First-principles data

At the r²SCAN level, La2Pd5P2 [P4/mmm] shows a nearest neighbours (P–P) of 2.38 Å, a nearest neighbours (Pd–P) of 2.44 Å and a nearest neighbours (La–Pd) of 3.00 Å.
According to r²SCAN, Cd(HF)(AsF₆)₂ [P2₁/c, #14] has a nearest neighbours (H–F) of 0.94 Å, a nearest neighbours (As–F) of 1.69 Å and a nearest neighbours (Cd–F) of 2.26 Å.
At the r²SCAN level, La₆IrGa₂ [Amm2, #38] shows a nearest neighbours (La–Ir) of 3.01 Å and a nearest neighbours (La–Ga) of 3.08 Å.
At the r²SCAN level, Na₃Ce₂SmS₆ [C2/m, #12] shows a nearest neighbours (Sm–S) of 2.82 Å, a nearest neighbours (Ce–S) of 2.86 Å and a nearest neighbours (Na–S) of 2.95 Å.
According to r²SCAN+rVV10, Te3Se [Pmmn] has a nearest neighbours (Te–Se) of 2.73 Å and a nearest neighbours (Te–Te) of 3.04 Å.
At the r²SCAN level, V₃Rh₃Ir₂ [Immm, #71] shows a nearest neighbours (V–Ir) of 2.53 Å and a nearest neighbours (V–Rh) of 2.62 Å.
According to r²SCAN, ordered Mg₁.₅Zn₁.₅Au [Cmcm, #63] has a nearest neighbours (Au–Zn) of 2.62 Å, a nearest neighbours (Mg–Zn) of 2.74 Å and a nearest neighbours (Mg–Au) of 2.79 Å.
According to r²SCAN, Mg₃Ag₃Al₂ [Immm, #71] has a nearest neighbours (Ag–Al) of 2.69 Å and a nearest neighbours (Mg–Ag) of 2.82 Å.